crystal	space group	case	theory	remark	result
wurtzite GaN	-	manganese incorporated on the gallium sublattice next to lithium incorporated on the gallium sublattice (MnGa–LiGa), charge 0, spin 1, about Cs symmetry, nucleus: Ga with 4 N at 1.92 to 2.03 Å, 3.19 Å from the atom with the most spin, mean of 2 alike	PBEsol on HSE06 geometries	the isotropic part lacks core polarization	isotropic hyperfine parameter a(⁶⁹Ga) 29.5 MHz; ⁶⁹Ga anisotropic hyperfine parameter b (A∥ = a + 2b) 2.55 MHz
clean AlAs(110)	-	reaction GaCl3(g) → GaCl2* + Cl* (dissociative adsorption; GaCl2 goes to the As atom and Cl to the Al atom) at two bonded surface atoms (bare Al and bare As), 1.36 nm² cell	RPBE//r²SCAN+rVV10	not checked against measurements; other bonds change too	ΔE from reactants at infinite separation to product -1.19 eV
H_i near the SiO$_{2}$/Al$_{0.25}$Ga$_{0.75}$N interface, both polar faces of Al$_{0.25}$Ga$_{0.75}$N	-	3.6 Å into the amorphous SiO2 from interface 1, the metal face, (0001), of Al0.25Ga0.75N against SiO2, bonded to 1 O at charge +1, bonded to 1 Si at charge -1	TASK	one site in one model; the defect moves or rebonds away from this site; not converged with the cell's size; its depth differs with its charge; the same calculation in HSE06 missed its lab check	effective electron correlation energy, U_eff, of the defect in charge state 0 -3.15 eV
monoclinic ZrO$_{2}$	-	oxygen vacancy next to calcium incorporated on the zirconium sublattice (VO–CaZr), charge +1, spin 1/2, on the O site with 3 Zr at a mean 2.09 Å, about C1 symmetry	PBEsol on HSE06 geometries	this charge is never the stable one	net spin magnetization summed over all Ca sites 0.00 electrons; net spin magnetization summed over all O sites 1.03 electrons; net spin magnetization summed over all Zr sites -0.03 electrons
rutile TiO$_{2}$	-	fluorine incorporated on the oxygen sublattice next to fluorine incorporated on the oxygen sublattice (FO–FO), charge 0, spin 1, about C2 symmetry, nucleus: O with 3 Ti at 1.89 to 2.03 Å, 2.03 Å from the atom with the most spin, mean of 2 alike	PBEsol on HSE06 geometries	-	¹⁷O isotropic hyperfine coupling constant 1.88 MHz; electron–nuclear dipolar coupling constant T for ¹⁷O (A∥ = A$_{iso}$ + 2T) -0.72 MHz; ¹⁷O NQCC 1.00 MHz; integrated spin magnetization in the atom's Voronoi volume 0.009 electrons
baddeleyite-type HfO$_{2}$	-	titanium incorporated on the hafnium sublattice next to lutetium incorporated on the hafnium sublattice (TiHf–LuHf), charge +1, spin 1, about C1 symmetry, nucleus: O with 2 Hf at 2.00 to 2.13 Å and 1 Lu at 2.14 Å, 5.24 Å from the atom with the most spin	DD-PBE0 on HSE06 geometries	-	¹⁷O isotropic hyperfine coupling constant -4.70 MHz; electron–nuclear dipolar coupling constant T for ¹⁷O (A∥ = A$_{iso}$ + 2T) -4.28 MHz; ¹⁷O NQCC -1.23 MHz; integrated spin magnetization in the atom's Voronoi volume 0.050 electrons
a Si dangling bond (backed by two Si and one O) near the interface of HfSiO4 on Si(001)	-	0.6 Å into the Si from interface 2, the lower (001) face of Si against HfSiO4, total charge 0, reaction: Si• + H2 → Si-H + H	r²SCAN+rVV10	one path at one site in one model; the same calculation in HSE06 missed its lab check	ΔE of reaction, isolated reactants to isolated products 1.14 eV
wurtzite AlN	#186	zirconium incorporated on the aluminum sublattice next to zinc incorporated on the aluminum sublattice (ZrAl–ZnAl), charge -1, spin 1/2, about Cs symmetry, nucleus: Zn with 4 N at 1.99 to 2.06 Å, part of the defect, 2.87 Å from the atom with the most spin	DD-PBE0 on HSE06 geometries	the sign means little, as η is near 1	zinc-67 nuclear quadrupole coupling constant (NQCC) -13.8 MHz